First-principles data

Crystal & Symmetry & Case & experiment & Theory & Theoretical E$_{gap}$ [eV] \\
\hline
GaZnIrSr & R3m & - & - & HISS & 0.00 \\
Zr2N2Te & P63/mmc & at 5 GPa & - & hybrid DFT (HSE06) & 0.00 \\
Au$_{6}$PdCd & I4/mmm & P = 4 GPa & - & MS-B86bl & 0.00 \\
rock-salt ZnO & Fm-3m & -0.75% biaxial strain in the (110) plane & unstrained ZnO (phase not stated): band gap 3.2 eV (probably optical gap) & hybrid DFT (HSE06) & 2.54 \\
CdSnS$_{2}$ & P$\bar{3}$m1 & - & - & hybrid DFT (HSE06) & 0.70 \\
ordered W$_{0.5}$Mo$_{0.5}$Rh & Cmmm & - & - & hybrid DFT (HSE06) & 0.00 \\
Al$_{2}$ScIn$_{3}$Sb$_{6}$ & Pmm2 & - & - & DFT-PBEsol & 0.47 \\
Mg$_{5}$BaP$_{4}$ & P$\bar{3}$m1 & uniaxially strained by +2.25% along [1$\bar{1}$00], zero transverse strain & - & DD-r²SCANH & 1.78 \\